DFT results

bare Ru(0001) versus AlN(0001), with NH2 on three in four of the top Al atoms and NH3 on the rest, initial uptake of tricarbonyl(trimethylenemethane)ruthenium after the inhibitor acetic acid (100 Pa; a full layer wherever it stays), precursor at 10 Pa by transition-state theory on optB88-vdW//r²SCAN+rVV10 (no better than guessing on published processes) (remark: r2SCAN+rVV10 missed its lab check on sticking probabilities; first steps on ideal surfaces, not a film's selectivity; this approach missed its lab check on selectivity; uptake on AlN may be too low; uptake on Ru(0001) is rough) -> decadic logarithm of the uptake rate ratio r(Ru(0001))/r(AlN) at 150 °C -9.7, decadic logarithm of the uptake rate ratio r(Ru(0001))/r(AlN) at 250 °C -8.1, decadic logarithm of the uptake rate ratio r(Ru(0001))/r(AlN) at 350 °C -7.0